| Compound | System | Functional | Remark | Bond dissociation energy at 0 K [eV] |
|---|---|---|---|---|
| the gas-phase dissociation SiMe3Cl → SiMe3 + Cl | - | r²SCAN-D4//ωB97X-D3(BJ) | not checked against measurements | 4.95 |
| gas-phase dissociation MeCN → CN + CH3 | parent molecule: acetonitrile | B2GP-PLYP-D3(BJ)//ωB97X-D3(BJ) | not checked against measurements | 5.38 |